- monoclinic Zn2HfSnO6 in P2_1/c, no. 14: LAK calculated band gap 3.43 eV
- BaRhIn2, (001) film, about 8 Å thick: PBEsol calculated band gap 0.00 eV
- Sr2AsI, thin film exposing the (11-20) face, about 9 Å thick (on the ordered crystal's own axes), with N for the outermost As: HSE06 calculated band gap 1.59 eV
- orthorhombic CoNiAl3 in Imm2, no. 44, (010) slab, 3.6 Å film: PBEsol calculated band gap 0.00 eV
- rhombohedral NiAgCu2 in R3m, no. 160, (11-20) slab, 3.9 Å film: HSE06 calculated band gap 0.00 eV
- TiNb2Mo in Fm-3m: HISS calculated band gap 0.00 eV
- spinel cadmium aluminate in Fd-3m, no. 227: HSE06 calculated band gap 4.51 eV
- tetragonal CrAl8 in I4/mmm, no. 139, (001) slab, 3.9 Å film: r2SCAN+rVV10 calculated band gap 0.00 eV
- cubic dinickel silicide (Ni2Si) in Fm-3m, no. 225, (111) slab, 6.1 Å film: vdW-DF3-opt1 calculated band gap 0.00 eV [measured: bulk Ni2Si (Pnma): band gap = 0 eV (metallic, no gap)]
- tetragonal NiAu2In in I4/mmm, no. 139, (100) slab, 8.1 Å film: PBEsol calculated band gap 0.00 eV
- tetragonal WV2O6 in P4_2/mnm, no. 136: HSE06 (remark: doubtful) calculated band gap 1.43 eV
- K2NbCl6 in P-3m1, (10-10) surface, 11.9 Å film: HSE06 calculated band gap 0.00 eV